Computed values

| Formula | Symmetry | Case | Functional | Remark | Nearest-neighbour Pt–Te distance, charge state +3 [Å] | Nearest-neighbour Pt–Te distance, charge state +2 [Å] | Nearest-neighbour Pt–Te distance, charge state 0 [Å] |
|---|---|---|---|---|---|---|---|
| rhombohedral Bi2Te3 | R-3m | interstitial Pt | DD-RSH-CAM | this charge state isn't settled | 2.76 | 2.73 | 2.56 |